Q: What does DFT (LDA) give for the (010) In2Ga3P4As surface in No. 8 (4.0 Å film)?
A: The electron affinity χ is 3.8 eV.

Q: What does PBEsol+D3(BJ) give for a two-dimensional structure of BiSeBr in No. 186 (3 layers) (remark: doubtful)?
A: The electron affinity χ is 5.4 eV.

Q: What does DFT (r2SCAN) give for the (001) LiCrGe2O6 surface in No. 15 (10.2 Å film)?
A: The electron affinity χ is 4.9 eV.

Q: What does DFT (LDA) give for the (11-20) CsNiBr3 surface in No. 194 (11.1 Å film)?
A: The electron affinity χ is 4.8 eV.

Task: estimate the hybrid DFT (HSE06) result for the (10-11) Li6UO6 surface in No. 166 (15.5 Å film).
Answer: electron affinity χ 1.6 eV

Task: estimate the r2SCAN+D3(BJ) result for the (11-20) InBSb2 surface in No. 156 (8.1 Å film).
Answer: electron affinity χ 4.2 eV

Q: What does HSE12 give for the (111) K2Po surface in No. 225 (9.6 Å film)?
A: The electron affinity χ is 1.5 eV.

Q: What does DFT-PBEsol give for the (10-10) Zn3S2Te surface in No. 186 (3.4 Å film)?
A: The electron affinity χ is 3.6 eV.

Task: estimate the DFT-PBEsol result for the (001) CoPTe surface in No. 198 (8.6 Å film).
Answer: electron affinity χ 4.7 eV

Q: What does r2SCAN+D3(BJ) give for the (11-20) KIrS2 surface in No. 166 (7.4 Å film)?
A: The electron affinity χ is 3.0 eV.

Q: What does hybrid DFT (HSE06) give for the (101) scheelite-type LuVO4 surface in No. 88 (13.5 Å film)?
A: The electron affinity χ is 2.6 eV.

Task: estimate the DFT (r2SCAN) result for the (11-20) LiSnBr3 surface in No. 161 (3.6 Å film).
Answer: electron affinity χ 2.8 eV